Compound, Symmetry, System, Functional, Remark, Formation energy [eV per atom], experiment
Th2Zn17-type Al2Fe15Sm2, -, -, PBE, -, -0.06, -
monoclinic V2NbHfO8, P2, -, PBEsol, -, -2.78, -
Y2AlN3, R3, -, SevenNet-l3i5 (machine-learned potential), -, -1.37, -
hexagonal manganese selenide (MnSe), P63/mmc, -, SevenNet-0 (machine-learned potential), -, -0.36, "MnSe (α, Fm-3m): formation enthalpy = -171.5 kJ/mol, or -0.8887 eV/atom (298.15 K)"
beta-quartz silica, -, -, r²SCAN+D4, -, -3.08, "SiO2 (phase not stated): formation enthalpy = -217.7 kcal/mol, or -3.147 eV/atom (298 K, crystalline)"
monoclinic InAlSc4N6, C2, -, LDA, doubtful: it includes the strain energy of another functional's geometry, -1.78, -
tetragonal AuMn3La2Si4, P-4m2, -, LDA, -, -0.53, -
Heusler InFeCo2, Fm-3m, -, revPBE, -, 0.06, -
A15 PtNb3, Pm-3n, -, PBEsol, -, -0.42, -
orthorhombic Ti2ScKO6, Amm2, -, TPSS, doubtful: it includes the strain energy of another functional's geometry, -2.91, -
cubic lead titanate, Pm-3m, started as Pmmm, r2SCAN, -, -2.56, "PbTiO3 (macedonite, P4mm): formation enthalpy = -1198.7 kJ/mol (298.15 K)"
rhombohedral Ge3Si3N8, R3, -, PBE+D3(BJ), doubtful: it includes the strain energy of another functional's geometry, -0.57, -
cubic NiLi, Pm-3m, -, LAK, -, 0.25, -
SnSrTi2O6, P4mm, -, PBE, -, -2.70, -
hexagonal lithium indium oxide (LiInO2), P63/mmc, -, r2SCAN, -, -1.86, -
tetragonal TaHfC2, P4/mmm, -, TPSS, -, -0.94, -
hexagonal SnCdCa, P-62m, -, AM05, doubtful: it includes the strain energy of another functional's geometry, -0.53, -
orthorhombic BiCuS2, Amm2, -, PBEsol, -, -0.17, "BiCuS2 (Pnma): formation enthalpy = -138.2 kJ/mol (298 K, EMF)"
triclinic Fe3MnLi4O8, P-1, -, PBE+U, -, -2.00, -
trigonal In2Ti4CO, P-3m1, -, r2SCAN, doubtful: it includes the strain energy of another functional's geometry, -1.13, -
monoclinic NiPdPt2Ge4, Pm, -, SCAN, doubtful: it includes the strain energy of another functional's geometry, -0.52, -
cubic Si3C5, P-43m, -, PBE+D3(BJ), doubtful: it includes the strain energy of another functional's geometry, 0.12, -
SnGe15, P3m1, -, PBE+D3, doubtful: it includes the strain energy of another functional's geometry, 0.04, -
cubic OsFeSr2O6, Fm-3m, -, PBEsol, doubtful: it includes the strain energy of another functional's geometry, -1.99, -